r2SCAN with HSE06 band edges predicts that Cl_{O} in BaGa(BO3)F2 [P6_3/m] (growth conditions giving the lowest defect formation energy) has an E_f(q = +1, E_F = E_VBM) of -1.16 eV.

r2SCAN+rVV10 gives CsTl2HgCl5 [I4/mcm] an EFG asymmetry (Tl) of 0.48.

r²SCAN gives α-cadmium sulphate (at 300 kelvin) a percent of heat-carrying phonon scattering due to four-phonon processes of 18 and a tunnelling contribution as a percentage of thermal conductivity of 17.

r2SCAN+rVV10 gives Cu2HgSiTe2Se2 [Fmm2] a u_rms(Si) along a at 298 K of 0.102 Å, a b-axis RMS displacement of Si at 298 K of 0.097 Å, a Si c-axis RMS displacement at 298 K of 0.096 Å, a u_rms(Te) along a at 298 K of 0.116 Å, a b-axis RMS displacement of Te at 298 K of 0.104 Å and a Te c-axis RMS displacement at 298 K of 0.107 Å.

r²SCAN predicts that K2LiBO3 [C2] has a u_rms(K) along a at 298 K of 0.139 Å, a b-axis RMS displacement of K at 298 K of 0.141 Å, a K c-axis RMS displacement at 298 K of 0.144 Å, a u_rms(Li) along a at 298 K of 0.109 Å, a b-axis RMS displacement of Li at 298 K of 0.112 Å and a Li c-axis RMS displacement at 298 K of 0.126 Å.

r2SCAN with HSE06 band edges predicts that Ba_{Sc} in Ba2ScO3F [I4mm] (growth conditions giving the lowest defect formation energy) (remark: further charges may be stable) has an E_f(q = 0, E_F = E_VBM) of 3.23 eV and an E_f(q = -1, E_F = E_VBM) of 4.59 eV.

r2SCAN with spin–orbit coupling gives the Rh-Pt-Cu compound RhPt9Cu2 [P4/mmm] a m_L(Rh) with spins along the c direction of -0.008 Bohr magnetons and a m_L(Rh) with spins along the a direction of 0.011 Bohr magnetons.

r2SCAN+rVV10 predicts that HgCd2Se2S [Cmc2_1] has a u_rms(Se) along a at 298 K of 0.140 Å, a b-axis RMS displacement of Se at 298 K of 0.135 Å, a Se c-axis RMS displacement at 298 K of 0.135 Å, a u_rms(S) along a at 298 K of 0.128 Å, a b-axis RMS displacement of S at 298 K of 0.136 Å and a S c-axis RMS displacement at 298 K of 0.141 Å.

r²SCAN predicts that Ca2ThSi8O20 [I422] (at 300 kelvin) has a percent of heat-carrying phonon scattering due to four-phonon processes of 14 and a tunnelling contribution as a percentage of thermal conductivity of 44.

r2SCAN with spin–orbit coupling predicts that vanadium palladium phosphide (VPd5P) [P4/mmm] has a magnetocrystalline anisotropy energy per unit volume of 0.13 MJ/m³, a magnetocrystalline anisotropy energy of 0.083 meV per magnetic atom, a μ₀H_K of 1.3 T, a κ (magnetic hardness) of 1.64 and a theoretical limit of the magnetic energy product (BH)_max of 12 kJ/m³.

r²SCAN gives VPd2Pt8 [C2/m] an elastic constant C46 of 1.6 GPa.

r²SCAN gives iron copper antimonide (FeCuSb6) [C2/m] a θ_CW of 48 K.

r2SCAN+rVV10 gives InSe(0001) [P6_3/mmc] on a rhombohedral Sb2TeSe2(0001) substrate an interfacial dipole of 0.20 eV.

r²SCAN gives the interface between a-TiO1.71N0.19 and GaN (remark: a learned potential made the glass) a density of the insulating layer of 3.338 g/cm^3 and an electronic dielectric constant of the gate insulator of 4.990.

r²SCAN gives recoil-free γ-ray resonance absorption by iridium-193 in Ir2O2F3 [C2/c] a quadrupole splitting ΔE_Q of Ir of 1.15 mm/s, an EFG V_zz (Ir) of 6.89 ×10²¹ V/m² and an EFG asymmetry (Ir) of 0.72.

r2SCAN+rVV10 predicts that the 189Os Mössbauer spectrum of Cs2OsCl6 [Fm-3m] has a nuclear quadrupole coupling constant of osmium of -27.85 mm/s, an EFG V_zz (Os) of -39.1 ×10²¹ V/m² and an EFG asymmetry (Os) of 0.00.

HSE06 with spin–orbit coupling predicts that positive charge carriers (holes) in Zr-Fe-Pd-Bi compound Zr2FePdBi2 [I-42d] has a maximum power factor per unit relaxation time (PF/τ) at room temperature of 18 ×10¹⁰ W/(m K² s), a maximum power factor per unit relaxation time (PF/τ) at 600 K of 50 ×10¹⁰ W/(m K² s) and a maximum power factor per unit relaxation time (PF/τ) at 900 K of 69 ×10¹⁰ W/(m K² s).

HSE predicts that the (Ta_{Zr}–v_{O}) defect complex in monoclinic zirconium dioxide has an E_b (isolated defects minus complex) for Fermi energy at the conduction band edge of 0.82 eV.

r2SCAN with spin–orbit coupling gives holes in SiO2 [P6322] a maximum power factor per unit relaxation time (PF/τ) at 600 K of 38 ×10¹⁰ W/(m K² s) and a maximum power factor per unit relaxation time (PF/τ) at 900 K of 45 ×10¹⁰ W/(m K² s).

r²SCAN gives Mn2ZnC [R-3m] an incompressibility of 120 GPa.

r²SCAN gives zirconium osmium phosphide (ZrOsP) [Pnma] an EFG V_zz (Os) of 7.48 ×10²¹ V/m² and an EFG asymmetry (Os) of 0.16.

r2SCAN with spin–orbit coupling predicts that electrons in the conduction band of ordered HgTe0.8Se0.2 [R3m] (remark: The undoped crystal's own electrons and holes change the coefficient by 10 μV/K or more up to 10¹⁹ per cm³ at 300 K, up to 10¹⁹ at 600 K and up to 10²⁰ at 900 K, and the second set's often at heavier doping and lower temperature too. Those values hang on the overlap, and on giving electrons and holes the same relaxation time. r2SCAN can close a real gap. HSE06 gives these bands no gap) has a maximum power factor per unit relaxation time (PF/τ) at room temperature of 2.9 ×10¹⁰ W/(m K² s), a maximum power factor per unit relaxation time (PF/τ) at 600 K of 4.6 ×10¹⁰ W/(m K² s) and a maximum power factor per unit relaxation time (PF/τ) at 900 K of 8.6 ×10¹⁰ W/(m K² s).

HSE predicts that actinium nickel gallium oxide (Ac3NiGa2O9) [P-3m1] has a calculated energy band gap of 0.23 eV.

r²SCAN predicts that B3AsO6 [C2] has a 1D u_rms(B) at 298 K of 0.083 Å, a 1D u_rms(As) at 298 K of 0.089 Å and a 1D u_rms(O) at 298 K of 0.107 Å.